* Na2GeCl4 in Cmmm, No. 65: r2SCAN heat of formation -1.56 eV/atom
* LaCo2In2B in P4/mmm, No. 123: PET-OMat-S (machine-learned potential) heat of formation -0.20 eV/atom